Crystal  System  Theory  As(4p) character of the attached electron's orbital at the anion's equilibrium geometry [%]  Cl(3p) character of the attached electron's orbital at the anion's equilibrium geometry [%]  N(2p) character of the attached electron's orbital at the anion's equilibrium geometry [%]  Root-mean-square (RMS) radius of the orbital occupied by the extra electron in the geometry-optimized anion [angstrom]
gaseous AsCl2(hmds)  name: (bis(trimethylsilyl)amino)dichloroarsine  ωB97M-V//ωB97X-D3(BJ)  76  14  5  1.9